Calculated properties

1. Hf₄SSe₆Te [P3m1, no. 156]: HSE03 N(E) within ~0.4 eV of E_F 0.111 states/eV per atom